Simulation summary

Formula  System  Functional  Remark  Result
a free-standing (111) film of 5 cation layers cut from polar orthorhombic (Pca21) ZrO2  polar axis c, with 4 H2O taken up on each face and 1 × (H⁺ taken off on the positive face and H⁺ added on the negative face) per 46 Å² cell  r2SCAN+rVV10  not checked against measurements  mean d(M–O_3c) at the P⁺ surface 2.14 Å; mean Bader charge of 3-coordinate oxygen at the positively polarised face -1.31 e; mean d(M–O_4c) at the P⁺ surface 2.20 Å; mean Bader charge of 4-coordinate oxygen at the positively polarised face -1.34 e; mean bond distance to the cation for 1-coordinate OH on the positively polarised face 2.12 Å; average Bader charge qB of OH attached to 1 cation on the positively polarised face -0.70 e
unsupported (001) nanosheet comprising 12 cationic layers of orthorhombic Pca21-HfO2  2 adsorbed H2O per face in a 26 Å² cell, negative face given 1 H⁺ taken from the positive face, polar direction c  r2SCAN+rVV10  not checked against measurements  ⟨M–O⟩ bond length of 3-coordinated O at the negative polar (P⁻) termination 2.09 Å; average Bader charge of O bonded to 3 cations at the negative polar face -1.31 e; ⟨M–O⟩ bond length of 4-coordinated O at the negative polar (P⁻) termination 2.18 Å; average Bader charge of O bonded to 4 cations at the negative polar face -1.34 e; average length of the bond from OH to its 1 coordinating metal ion at the negative polar termination 2.14 Å; average Bader charge of OH coordinated to 1 cation on the negatively polarized surface -0.69 e
unsupported (100) nanosheet comprising 6 cationic layers of orthorhombic Pca21-Hf0.5Zr0.5O2  polar c axis, layer-by-layer Hf/Zr ordering, 2 adsorbed NH3 per face per 26 Å² surface unit cell  r2SCAN+rVV10  not checked against measurements  ⟨M–O⟩ bond length of 3-coordinated O at the negative polar (P⁻) termination 2.14 Å; average Bader charge of O bonded to 3 cations at the negative polar face -1.34 e; average cation–OH bond length for 2-fold coordinated OH on the negative polar surface 2.18 Å; average Bader charge qB of OH bridging 2 cations on the negatively polarised face -0.72 e